## MgZnO2 (No. 166), temperature: 300, mass of: Zn, mass: 24.3
Boltzmann equation in the hybrid HSE06, with Zn's mass set to 24.3 results
κC/(κP + κC) at T = 300 K (phonon BTE, HSE06, mass substitution on one element): 2.71 %
4ph share of the total scattering rate of heat-carrying phonons at 300 K (HSE06 phonon BTE, mass substitution on one element): 13.7 %
50% heat accumulation mean free path Λ50 at 300 K from the Boltzmann transport equation (HSE06, mass substitution on one element): 15.6 nm
κ_lat(300 K) along the a axis from the BTE with HSE06 force constants and mass substitution on one element: 21.11 W/(m K)
κL along b at 300 K (BTE, HSE06, one element's mass modified): 21.11 W/(m K)
κ_lat,c (300 K, BTE, HSE06, mass substitution on one element): 19.28 W/(m K)

## Nb2ON2F (No. 12)
r²SCAN, for the best-conducting or the mean polarisation results
remark: above a zero of ε1 at 2.01 eV that is too damped to count
lowest plasmon energy for the electric field along the most conductive direction or averaged over directions: 12.96 eV